First-principles data

With r2SCAN, we obtain for La$_4$GeAsTe$_2$ (P2/m) an optical transmission window width above the lowest-energy plasmon of 0.12 eV, a hyperbolic bandwidth of 0.00 eV, a chroma C* of 5, a CIELAB lightness of 61, a color coordinate a* of -3 and a b* value of -5.
With r2SCAN, we obtain for Zr$_5$N$_6$ (C2/m) an optical transmission window width above the lowest-energy plasmon of 0.33 eV, a hyperbolic bandwidth of 0.00 eV, a chroma C* of 23, a CIELAB lightness of 46, a color coordinate a* of 2 and a b* value of -23.